DFT results

Formula  System  Theory  Remark  Frequency below which phonons carry 50% of the heat [THz]  MFP at the 50% point of the phonon thermal conductivity accumulation function [nm]
4H-SiC  W on the Si site (WSi), 4H polytype, quasi-cubic (k) Si site, charge +2, no free-carrier scattering, 1e20 defects/cm³, 300 K, relaxation-time approximation  r²SCAN + T-matrix and Boltzmann transport  this method missed its lab check on dopants that give free carriers; the defect's scattering is probably a little low  2.6  280